Task: estimate the GGA-PBEsol result for C1 Cr5 Ge3 (No. 193).
Answer: D(E) averaged from about 0.4 eV below to about 0.4 eV above EF 0.960 states/eV per atom, spin polarisation near the Fermi level -0.17 % and largest single-site spin moment (m_max) 0.783 μB

Task: estimate the vdW-DF-cx result for ZrTi7Au2Ag2 (I4mm) (+2.25% biaxial strain in the (001) plane, other dimensions held).
Answer: D(E) averaged from about 0.4 eV below to about 0.4 eV above EF 0.819 states/eV per atom

Task: estimate the v2-sregTM result for Pt4 S3 Se7 Ti1 (No. 156).
Answer: D(E) averaged from about 0.4 eV below to about 0.4 eV above EF 0.197 states/eV per atom

Q: What does MGGAC give for Al3 Ga3 N5 Sb1 (No. 25)?
A: The D(E) averaged from about 0.4 eV below to about 0.4 eV above EF is 0.091 states/eV per atom.

Task: estimate the BEEF-vdW result for Fe2 N1 S3 (No. 6).
Answer: D(E) averaged from about 0.4 eV below to about 0.4 eV above EF 0.544 states/eV per atom, spin polarisation near the Fermi level -27.39 % and largest single-site spin moment (m_max) 0.911 μB

Q: What does GGA-PBEsol give for Mn1 Sn2 Te4 (No. 12) (uud state)?
A: The D(E) averaged from about 0.4 eV below to about 0.4 eV above EF is 0.451 states/eV per atom, the spin polarisation near the Fermi level is 4.22 %, the largest single-site spin moment (m_max) is 3.536 μB and the relative total energy (ferromagnetic start = 0) is -12.62 meV per Mn atom.

Q: What does AM05 give for In4B2P5Sb (P3m1) (remark: doubtful)?
A: The D(E) averaged from about 0.4 eV below to about 0.4 eV above EF is 0.133 states/eV per atom.

Q: What does r²SCAN+rVV10 give for Al1 Cr1 Ga2 Rh4 (No. 123)?
A: The D(E) averaged from about 0.4 eV below to about 0.4 eV above EF is 0.452 states/eV per atom and the largest single-site spin moment (m_max) is 3.090 μB.

Q: What does HSE give for Ge3 Mo5 (No. 140) (sheared by +1.5% between the [100] and [001] axes)?
A: The D(E) averaged from about 0.4 eV below to about 0.4 eV above EF is 0.482 states/eV per atom, the E(ε) − E(0) is 1.028 meV/atom and the shear stress τ is 1.482 GPa.

Task: estimate the GGA-PBEsol result for Co1 Ga8 La2 (No. 123) (-1% [100] uniaxial strain).
Answer: D(E) averaged from about 0.4 eV below to about 0.4 eV above EF 0.404 states/eV per atom, E(ε) − E(0) 0.879 meV/atom and longitudinal stress in uniaxial tension (+) or compression (−) -1.483 GPa

Q: What does DFT-LDA give for Co1 Ge1 V1 (No. 62) (-2.4% (001) biaxial strain) (remark: doubtful: the average over energy may be far from the value at the Fermi level itself, and can even change the other way)?
A: The D(E) averaged from about 0.4 eV below to about 0.4 eV above EF is 0.915 states/eV per atom.

Q: What does r²SCAN give for Ag6 Al6 Mo1 Ti2 W1 (No. 69) (-1.2% [010] uniaxial strain)?
A: The D(E) averaged from about 0.4 eV below to about 0.4 eV above EF is 0.655 states/eV per atom, the E(ε) − E(0) is 0.787 meV/atom and the longitudinal stress in uniaxial tension (+) or compression (−) is -1.393 GPa.

Q: What does r²SCAN give for C6 Ge5 Si3 (No. 8)?
A: The D(E) averaged from about 0.4 eV below to about 0.4 eV above EF is 0.096 states/eV per atom.

When unstrained UPd2Si2 (ThCr2Si2 type, I4/mmm) is measured, the ordered moment is 1.9 μB (for U, 8 K, elastic neutron scattering).
Q: What does MS1 give for UPd2Si2 (I4/mmm) (+3.6% biaxial strain in the (001) plane, other dimensions held)?
A: The D(E) averaged from about 0.4 eV below to about 0.4 eV above EF is 1.229 states/eV per atom, the largest single-site spin moment (m_max) is 2.242 μB, the E(ε) − E(0) is 38.24 meV/atom and the mean biaxial stress (tension positive) is 8.712 GPa.

Task: estimate the TM result for S5 Sn3 Te3 Zr1 (No. 156) (at a pressure of 1 GPa).
Answer: D(E) averaged from about 0.4 eV below to about 0.4 eV above EF 0.244 states/eV per atom

Task: estimate the r²SCAN result for In4 Li1 Mg1 Sr6 (No. 12) (-1.5% [100] uniaxial strain).
Answer: D(E) averaged from about 0.4 eV below to about 0.4 eV above EF 0.670 states/eV per atom

Task: estimate the r²SCAN result for Nb1 Pt6 Zn1 (No. 38).
Answer: D(E) averaged from about 0.4 eV below to about 0.4 eV above EF 0.456 states/eV per atom and E − E(P4/mmm ordering) 5.737 meV/atom

Q: What does GGA-PBEsol give for C1 Si5 (No. 10) (-2.25% (001) biaxial strain)?
A: The D(E) averaged from about 0.4 eV below to about 0.4 eV above EF is 0.153 states/eV per atom.

Task: estimate the r²SCAN result for Al3 B1 Co6 Y2 (No. 187).
Answer: D(E) averaged from about 0.4 eV below to about 0.4 eV above EF 0.678 states/eV per atom

Task: estimate the r²SCAN result for As2 Cd1 Ge1 (No. 38).
Answer: D(E) averaged from about 0.4 eV below to about 0.4 eV above EF 0.252 states/eV per atom

Task: estimate the TASK result for O5 Os2 P1 (No. 141) (-3% [001] uniaxial strain).
Answer: D(E) averaged from about 0.4 eV below to about 0.4 eV above EF 0.108 states/eV per atom

Q: What does r²SCAN+D3(BJ) give for C6H12AgN2O8 (No. 2) ((001) in-plane biaxial strain of +2.4%, no out-of-plane cell relaxation)?
A: The D(E) averaged from about 0.4 eV below to about 0.4 eV above EF is 0.097 states/eV per atom, the E(ε) − E(0) is 1.428 meV/atom and the mean biaxial stress (tension positive) is 1.010 GPa.

Task: estimate the r²SCAN+SOC result for Al2 O7 W2 (No. 12).
Answer: D(E) averaged from about 0.4 eV below to about 0.4 eV above EF 0.277 states/eV per atom

Q: What does GAM give for Mg3Y3RhCuZn (P-62c)?
A: The D(E) averaged from about 0.4 eV below to about 0.4 eV above EF is 0.713 states/eV per atom.

Task: estimate the r²SCAN result for Fe3 Mn3 Ni1 Pd1 (No. 63) (at a pressure of 3 GPa).
Answer: D(E) averaged from about 0.4 eV below to about 0.4 eV above EF 0.672 states/eV per atom, spin polarisation near the Fermi level -59.51 % and largest single-site spin moment (m_max) 3.557 μB

Q: What does GGA-PBEsol give for Co3 Cu5 Ti8 (No. 99)?
A: The D(E) averaged from about 0.4 eV below to about 0.4 eV above EF is 0.985 states/eV per atom, the spin polarisation near the Fermi level is -6.49 % and the largest single-site spin moment (m_max) is 0.672 μB.

Q: What does DFT-LDA give for Mo2Re2S7Te (Pm)?
A: The D(E) averaged from about 0.4 eV below to about 0.4 eV above EF is 0.458 states/eV per atom.

Task: estimate the LAK result for Al2 Cu3 W1 (No. 194).
Answer: D(E) averaged from about 0.4 eV below to about 0.4 eV above EF 0.364 states/eV per atom

Q: What does GGA-PBEsol give for Co1 Ir1 Mg1 Zr1 (No. 215)?
A: The D(E) averaged from about 0.4 eV below to about 0.4 eV above EF is 0.426 states/eV per atom, the spin polarisation near the Fermi level is 10.05 % and the largest single-site spin moment (m_max) is 0.553 μB.

Task: estimate the r²SCAN result for C6 Si2 V3 W1 (No. 156).
Answer: D(E) averaged from about 0.4 eV below to about 0.4 eV above EF 0.473 states/eV per atom

Q: What does HSE give for Ga2 Pd3 Sn1 Sr3 (No. 44)?
A: The D(E) averaged from about 0.4 eV below to about 0.4 eV above EF is 0.387 states/eV per atom.

Task: estimate the HSE result for Cu4 Pd1 (No. 84) (+2.4% (001) biaxial strain).
Answer: D(E) averaged from about 0.4 eV below to about 0.4 eV above EF 0.214 states/eV per atom